DFT results

DFT (PBEsol) predicts that Ni2 Ru3 Y1 (No. 191) (in the YFe3Ni2 lattice) has a largest spin moment on one atom of 0.000 μB.

PBEsol+DMFT predicts that C5 Mo1 Si2 Ta2 (No. 156) has a largest lasting moment of a d shell in the paramagnet of 0.238 μB, a largest instantaneous moment of a d shell of 1.764 μB and a mass enhancement of the quasiparticles of 1.067.

DFT (PBEsol) gives Au2AgCu2Sn2 (C2/m) (on the lattice of Au2AgCu2Ga2) a density of states within about 0.2 eV of the Fermi level of 0.253 states/eV per atom.

hybrid DFT (HSE06) predicts that La1 P1 Pt2 (No. 65) has a theoretical band gap of 0.00 eV.

DFT (PBEsol) gives Cd2 Fe3 Ga1 (No. 123) (remark: doubtful) a lattice constant c of 11.46 Å.

hybrid DFT (HSE06) gives Al1 Pt1 Ru1 Ti1 (No. 119) a lowest optical phonon at the zone centre (negative if imaginary) of 136.6 cm⁻¹.

DFT (r2SCAN) gives V2NbCo3 (P4/mmm) (remark: doubtful: it relaxed to a cell whose proportions differ from the given one's by over 8%; without LO-TO splitting) a highest zone-center phonon of 297 cm⁻¹.

PET-OMat-S (machine-learned potential) gives Au2AgSb (P4/mmm) a formation energy of 0.00 eV per atom.

DFT (r2SCAN) gives Ta1 W3 (No. 71) (-3% isotropic strain within the (100) plane) a lattice constant a of 3.282 Å, a lattice constant b of 4.384 Å, a lattice constant c of 8.794 Å, a density of 19.23 g/cm³, a mean distance to the nearest neighbour of 2.727 Å and a shortest distance from W to its first shell of neighbours of 2.723 Å.

SOGGA gives ZrNi2Cd5 (I4/mmm) (on the lattice of ZrNi2Al5) a density of states within about 0.2 eV of the Fermi level of 0.624 states/eV per atom.

rev-vdW-DF2 gives Bi2 Fe1 (No. 140) (spiral order, spins rotating in 90° steps) a theoretical band gap of 0.00 eV.

DFT (LDA) predicts that Ir1 Mn2 (No. 227) has a density of states within about 0.2 eV of the Fermi level of 1.427 states/eV per atom, a spin polarisation near the Fermi level of 38.98 % and a largest spin moment on one atom of 0.719 μB.